Calculated properties

With r2SCAN+rVV10//rev-vdW-DF2, we obtain for CC(O)CO adsorbed on the Mo (111) facet (remark: the same calculation in rev-vdW-DF2 missed its lab check) an energy of formation from CH4(g), H2O(g) and H2(g) of 3.01 eV. With rev-vdW-DF2, we obtain for Cu(CF3C(O)CC(CF3)O) adsorbed on Al-terminated θ-CuAl2(001) (remark: this method missed its lab check) a ΔEf (vs. Cu(s), H2O(g), CH4(g), HF(g), H2(g)) of 7.97 eV. With HISS, we obtain for a substitutional fluorine impurity (F_O) in amorphous In-Ga-Zn-O of composition In:Ga:Zn = 1:1:2 (O site, d(O–Zn) = 1.88, 1.88 Å and d(O–In) = 2.08 Å in the pristine structure, EF = E_CBM, chemical potentials from ½F2 and ½O2) (remark: a learned potential made the glass; not checked against measurements; one site in one model; may include the glass's own relaxation; includes a lasting rearrangement of the glass) a defect formation energy E^f[X^q] for q = -1 of 0.15 eV. Calculations on Ru(tmm)(CO)2 adsorbed on Ru(0001) precovered with 9.8 O per nm² (1.02 nm² cell, tmm: trimethylenemethane) with rev-vdW-DF2 (remark: this method missed its lab check on clean surfaces) yield a ΔE_form (ref. Ru(s), CH4(g), H2O(g), H2(g)) of 6.89 eV and an E_ads − E_ads(clean surface), positive if weaker of 1.53 eV.